* cubic Ir-Rh compound Ir₃Rh in Pm-3m: r2SCAN+SOC density of states within about 0.2 eV of the Fermi level 1.000 states/eV per atom
* hexagonal Sc-Cu-Al compound Sc₂CuAl₃ in P-6m2: PBEsol+SOC density of states within about 0.2 eV of the Fermi level 0.587 states/eV per atom
* V5Au in Cmmm: LDA (VWN) density of states within about 0.2 eV of the Fermi level 0.971 states/eV per atom
* rhombohedral AlRuBiLaO₆ in R3: PBEsol+SOC density of states within about 0.2 eV of the Fermi level 0.455 states/eV per atom, largest spin moment on one atom 0.694 μB, largest orbital moment on one atom, in size 0.081 μB